Calculated properties

HSE06 (relaxed in HSE06) gives oxygen vacancy in amorphous gallium–zinc oxide (Ga:Zn atomic ratio 5:1) (174-atom sample no. 6) (remark: a learned potential made the glass; not checked against measurements) a long-range E_m from the lowest-energy site in the +2 charge state of 1.92 eV.
r²SCAN gives Ga migration by the interstitial mechanism in 4H-SiC (P63mc) (path: the lowest for long-range travel within one plane, charge +3) (remark: a rival form or path lies close; not checked against measurements) an E_m(ΔV/V_0 = -1.5%, hydrostatic strain) of 1.693 eV, an E_m(ΔV/V_0 = +1.5%, hydrostatic strain) of 1.621 eV, an activation energy for migration under -2% biaxial strain in the (001) plane of 1.498 eV, an activation energy for migration under +2% biaxial strain in the (001) plane of 1.791 eV, a migration energy at -1% strain under uniaxial stress along [100], most favorable orientation of 1.601 eV and a migration energy at +1% strain under uniaxial stress along [100], most favorable orientation of 1.659 eV.